First-principles data

- InGa2P3 (space group Cc, no. 9): DFT (r2SCAN) density 4.38 g cm⁻³, cohesive energy (E_coh) 3.50 eV atom⁻¹
- Ga5Se7 (space group R-3, no. 148): r²SCAN+rVV10 shear modulus G 19 GPa, modulus of elasticity 49 GPa
- HgCd2 (space group P-3m1, no. 164), (10-10)-oriented surface: r²SCAN+rVV10 work function 4.01 eV
- Ba2LaZr3AsO8 (space group P4/nmm, no. 129): DFT (r2SCAN) formation energy -3.33 eV atom⁻¹
- Zr6AlGe (space group Fm-3m, no. 225): r²SCAN with the RPA's correction RPA-corrected average energy of a set of vacancies 1.74 eV
- Ge2P2S6 (space group R-3, no. 148): hybrid DFT (HSE06) theoretical energy band gap 1.97 eV
- Mn3Ga4 (space group C2/m, no. 12), (3 1 -1)-oriented surface: DFT (r2SCAN) work function 4.33 eV
- Gd5Sc3O12 (space group R-3), site: Gd1: PBEsol, at the ground state's structure estimated depth of the Ce³⁺ 5d level below the conduction band edge 0.70 eV
- KLa2GdO4I2 (space group P4/mmm): hybrid DFT (HSE06) theoretical smallest direct band-gap energy Eg,dir 3.61 eV, theoretical band gap with SOC 3.59 eV
- LiScRh4Ga2 (space group R-3m, no. 166), (10-17)-oriented surface: DFT (r2SCAN) surface energy per unit area 2.02 J m⁻²
- Ca7Bi4Al4O7 (space group C2/c, no. 15): DFT (r2SCAN) formation energy -2.25 eV atom⁻¹
- Lu2Hf2N3 (space group R-3m, no. 166): DFT (r2SCAN) net spin moment 0.00 Bohr magnetons per atom
- MgIn2O4 (space group P4122): DFT (r2SCAN) density 6.04 g cm⁻³, formation energy ΔEcp relative to the most competing phases 27 meV per atom, cohesive energy (E_coh) 4.69 eV atom⁻¹
- Sc3Pd2Pt6Sn4 (space group R-3m, no. 166): DFT (r2SCAN) net spin moment 0.00 Bohr magnetons per atom
- Co2Rh (space group I4/mmm), (213) surface: DFT (r2SCAN) surface energy per unit area 2.55 J m⁻²
- YPdAu (space group I4mm, no. 107): DFT (r2SCAN) net spin moment 0.00 Bohr magnetons per atom
- AcO (space group R-3m, no. 166), (01-12)-oriented surface: r²SCAN+rVV10 surface energy per unit area 0.79 J m⁻²
- KMnW2O8 (space group C2/c): hybrid DFT (HSE06) theoretical smallest direct band-gap energy Eg,dir 3.40 eV
- AgCu2TaTe2S2 (space group P2, no. 3): DFT (r2SCAN) formation energy -0.51 eV atom⁻¹
- Zr4Mn3Fe3Si2 (space group P-6m2, no. 187), (11-20)-oriented surface: DFT (r2SCAN) surface energy per unit area 2.04 J m⁻²
- Mg2Rh2Hg (space group Cmcm, no. 63): DFT (LDA) density 9.84 g cm⁻³, density of states at the Fermi level 0.45 per eV per atom
- CoAlO2(OH)2 (space group Pm): r²SCAN+rVV10 density 4.12 g cm⁻³, formation energy ΔEcp relative to the most competing phases 15 meV per atom, cohesive energy (E_coh) 5.00 eV atom⁻¹
- FeTi15O32 (space group I-4m2): r²SCAN+U (remark: the magnetic order is undecided) largest atomic magnetic moment 3.39 μB, saturation magnetization 0.08 T, min(E_non-FM) − EFM 0.0 meV per magnetic atom
- Cs4Mg3As2S2 (space group P2): HSE06+D3 theoretical energy band gap 1.86 eV